First-principles data

1. NiCuGa2 (Pnma): r2SCAN meta-GGA formation energy -0.20 eV/atom
2. Fe2SnBr8 (C2/m): r2SCAN+U+rVV10 nearest neighbours (Fe–Br) 2.30 Å, nearest neighbours (Sn–Br) 2.94 Å
3. CuMnIn4Se8 (R3m): HSE06 hybrid DFT theoretical band gap 0.00 eV
4. Sr2CuAu6Sn (C2/m): r2SCAN meta-GGA states at the Fermi level per eV per atom of its element (Sr 4d) 0.38, states at the Fermi level per eV per atom of its element (Cu 3d) 0.098, states at the Fermi level per eV per atom of its element (Au 5d) 0.072, states at the Fermi level per eV per atom of its element (Sn 5s) 0.071, states at the Fermi level per eV per atom of its element (Sn 5p) 0.57
5. CaScAu2 (P4/mmm): r2SCAN meta-GGA states at the Fermi level per eV per atom of its element (Ca 3d) 0.33, states at the Fermi level per eV per atom of its element (Sc 3d) 1.13, states at the Fermi level per eV per atom of its element (Au 5d) 0.077
6. Ni2ZnGa2 (P-3m1): r2SCAN meta-GGA states at the Fermi level 0.36 per eV per atom
7. Cr3O8 (C2/m): r2SCAN+U+rVV10 hole density of states mass 11 m_e, effective density of valence states at 300 K 9.6e+20 per cm³, distance to the next valence band of its spin 0.07 eV
8. C10H10N4O2 (C2/c): r2SCAN+rVV10 distance to the next valence band 0.00 eV
9. KCuS (Pnma): r2SCAN+rVV10 shifted to the HSE06 gap onset of direct absorption at 1 per μm 2.98 eV, theoretical onset above band gap 0.04 eV, onset of direct absorption at 10 per μm 3.14 eV, direct absorption at 589 nm 0.00 per μm, efficiency of an ideal solar cell 0.5 μm thick by direct absorption 4.8 %
10. Ca2Rh2In (C2/c): r2SCAN meta-GGA field gradient Vzz (In) -13.2 ×10²¹ V/m², field gradient's asymmetry (In) 0.65, quadrupole coupling size (In) 246 MHz, highest NQR line (In) 39.6 MHz
11. Ra3P2S8 (P-3m1): r2SCAN+rVV10 electron mass (in the ab plane) 0.43 m_e, electron mass (along c) 0.72 m_e
12. Y3RhZn2 (Cmmm): r2SCAN meta-GGA colour CIELAB (L*) 72, colour CIELAB (a*) 5, colour CIELAB (b*) 2, colour CIELAB (C*) 5